DFT results

[PBEsol] PdCo6 (space group I4/mmm): speed of sound (shear waves, polycrystal) = 3.266 km s⁻¹, elastic Debye temperature θD = 487.3 K
[SevenNet-l3i5 (machine-learned potential)] Mo7TaNb (space group Fmm2): speed of sound (shear waves, polycrystal) = 2.060 km s⁻¹, elastic Debye temperature θD = 273.9 K
[PET-OMAD-S (machine-learned potential)] Cu4Zn2Si2TeSe7 (space group P1): speed of sound (shear waves, polycrystal) = 2.278 km s⁻¹, elastic Debye temperature θD = 273.6 K
[PBEsol] Rh5Fe4Mg (space group P4/mmm): speed of sound (shear waves, polycrystal) = 3.063 km s⁻¹, elastic Debye temperature θD = 429.1 K
[PBEsol] Rh3MnSc2 (space group P-3m1): speed of sound (shear waves, polycrystal) = 2.921 km s⁻¹, elastic Debye temperature θD = 392.9 K
[PBEsol] Ga2AlAg3S6 (space group P31m): speed of sound (shear waves, polycrystal) = 2.428 km s⁻¹, elastic Debye temperature θD = 308.1 K
[r²SCAN] GaAlY4Ca2O2 (space group I4/mmm): speed of sound (shear waves, polycrystal) = 3.607 km s⁻¹, elastic Debye temperature θD = 429.9 K
[PET-MAD-S 1.6 (machine-learned potential)] Ag8Sc2CaSr3Ge6 (space group Fmm2): speed of sound (shear waves, polycrystal) = 2.008 km s⁻¹, elastic Debye temperature θD = 238.9 K